At the HSE06 hybrid DFT level, C12H12CuN2O2S (P-1) shows a size of the largest magnetic moment inside any copper atomic sphere of 0.72 Bohr magnetons.
At the HSE06 hybrid DFT level, trigonal VZrBr₆ (P-31m, No. 162) shows a size of the largest magnetic moment inside any vanadium atomic sphere of 2.48 Bohr magnetons.
According to HSE06 hybrid DFT, trigonal VTa₂Ra₃O₉ (P-3m1, No. 164) has a size of the largest magnetic moment inside any vanadium atomic sphere of 2.22 Bohr magnetons.
According to HSE06 hybrid DFT, monoclinic Ag₂GeF₇ (C2/c, No. 15) has a size of the largest magnetic moment inside any fluorine atomic sphere of 0.28 Bohr magnetons and a size of the largest magnetic moment inside any silver atomic sphere of 0.28 Bohr magnetons.
According to HSE06 hybrid DFT, tetragonal AuCs₂O₂ (I4/mmm, No. 139) has a size of the largest magnetic moment inside any oxygen atomic sphere of 0.35 Bohr magnetons and a size of the largest magnetic moment inside any gold atomic sphere of 0.23 Bohr magnetons.
At the HSE06 hybrid DFT level, monoclinic CeKBr₃ (C2/m, No. 12) shows a size of the largest magnetic moment inside any cerium atomic sphere of 1.35 Bohr magnetons.
At the HSE06 hybrid DFT level, rhombohedral Ag₆TeO₈ (R-3, No. 148) shows a size of the largest magnetic moment inside any oxygen atomic sphere of 0.41 Bohr magnetons.
At the HSE06 hybrid DFT level, KLiRhCl6 (P312) shows a size of the largest magnetic moment inside any rhodium atomic sphere of 0.65 Bohr magnetons.